Computed values

## Sr2BiNiO6 in I4/m
r2SCAN+U results
averaged Sr self-IFC: 101 N/m
averaged Bi self-IFC: 444 N/m
averaged Ni self-IFC: 299 N/m
averaged O self-IFC: 145 N/m